| Formula | Space group | Case | Theory | Result |
|---|---|---|---|---|
| SrRuO3 | P63mc | at 15 GPa | vdW-DF3-opt2 | DOS within ~0.2 eV of E_F 0.681 states/eV per atom |
| BiSnPbBaO₆ | F4̄3m | - | r2SCAN-L | DOS within ~0.2 eV of E_F 0.117 states/eV per atom |
| WRh2 | I4/mmm | - | r2SCAN+rVV10 | DOS within ~0.2 eV of E_F 0.656 states/eV per atom; Fermi-surface average of v_F 5.974 10⁵ m/s |
| InV₅C₂ | Immm | lattice parameters set to V₅AlC₂ values | r2SCAN meta-GGA | DOS within ~0.2 eV of E_F 0.475 states/eV per atom |
| Ni₃Mn₃Fe | R3m | [0001] axis strained uniaxially by -1.6% | DFT-LDA | DOS within ~0.2 eV of E_F 1.482 states/eV per atom |
| CuRh₂Zr₃ | P4/mmm | - | MS0 | DOS within ~0.2 eV of E_F 0.742 states/eV per atom |
| NiPd₂Si₄ | C2/m | [100] axis strained uniaxially by +0.8% | r2SCAN meta-GGA | DOS within ~0.2 eV of E_F 0.323 states/eV per atom; E_strain 0.273 meV per atom; uniaxial stress (tension positive) 0.832 GPa |
| ZrTi3Ge2 | Fmm2 | +1.6% uniaxial strain along [100] | DFT (PBEsol) | DOS within ~0.2 eV of E_F 0.667 states/eV per atom; E_strain 2.749 meV per atom; uniaxial stress (tension positive) 3.075 GPa |
| RbRuTe2 | C2/c | at 1.5 GPa | HLE17 | DOS within ~0.2 eV of E_F 0.675 states/eV per atom |
| Fe2RuB3 | R32 | - | DFT-LDA | DOS within ~0.2 eV of E_F 0.402 states/eV per atom |
| SnHgK₂S₂Te₂ | Fmm2 | - | DFT-LDA | DOS within ~0.2 eV of E_F 0.127 states/eV per atom |
| CrB-type niobium monoboride | Cmcm | +2% equibiaxial strain in (010) | DFT-LDA | DOS within ~0.2 eV of E_F 0.240 states/eV per atom; Fermi-surface average of v_F 5.578 10⁵ m/s |
| Zr₃O | P6₃22 | -1.5% equibiaxial strain in (112̄0) | DFT (PBEsol) | DOS within ~0.2 eV of E_F 0.662 states/eV per atom; E_strain 5.828 meV per atom; average of the two in-plane principal stresses (tension taken as positive) -3.690 GPa |
| PtYb | Pm3̄m | - | DFT-LDA | DOS within ~0.2 eV of E_F 8.788 states/eV per atom; Fermi-surface average of v_F 0.360 10⁵ m/s |
| Cu₃O₂ | R3̄m | - | r2SCAN meta-GGA | DOS within ~0.2 eV of E_F 0.264 states/eV per atom; DOS spin polarization near E_F -16.22 %; modulus of rigidity (Hill average) 11.91 GPa; VRH-averaged elastic modulus E 33.38 GPa; second-order elastic constant C11 83.79 GPa; second-order elastic constant C12 65.45 GPa |
| CuCsAs | C2/m | -1.5% equibiaxial strain in (100) | HSE06 hybrid DFT | DOS within ~0.2 eV of E_F 0.278 states/eV per atom |